PBE gives a neutral N interstitial in In2GaTe3 (P-3m1) (24-atom cell, from the pure elements) a formation energy E_f of 1.92 eV.